DFT results

## barium-doped ZrO₂, monoclinic P21/c polymorph, 3.12% cation-site substitution, 1.56% of O sites vacant as compensation, epitaxial constraint: polar phase (111), biaxial strain +1%, orientation of lowest energy for this phase, 1 SQS, Zr₃₁BaO₆₃
DFT-r2SCAN results
remark: not checked against measurements
shortest cell edge in the pseudocubic setting: 4.978 Å
pseudocubic lattice parameter b_pc, with a_pc ≤ b_pc ≤ c_pc: 5.150 Å
long-axis lattice parameter of the pseudocubic cell: 5.340 Å